DFT results

rev-vdW-DF2 run on P2 on Al/Ir-terminated IrAl(110) (remark: an adsorbate's atoms are at most weakly bonded to each other) finished: d(P_ads–Al_surf), shortest = 2.38 angstrom, d(P_ads–Ir_surf), shortest = 2.42 angstrom, phosphorus–phosphorus bond length in the adsorbate = 2.72 angstrom
rev-vdW-DF2 run on PF3 adsorbed on Al-terminated RuAl(100) (remark: an adsorbate has partly split; some starts fell apart, so it may be short-lived) finished: d(P_ads–Al_surf), shortest = 2.71 angstrom, d(F_ads–Al_surf), shortest = 1.79 angstrom, maximum F–P bond distance in the adsorbate = 2.10 angstrom
rev-vdW-DF2 run on atomic P adsorbed on Al-terminated θ-CuAl2(001) finished: d(P_ads–Al_surf), shortest = 2.34 angstrom
rev-vdW-DF2 run on atomic phosphorus adsorbed on Al3Sc(111) exposing both Al and Sc atoms finished: d(P_ads–Al_surf), shortest = 2.37 angstrom, d(P_ads–Sc_surf), shortest = 3.24 angstrom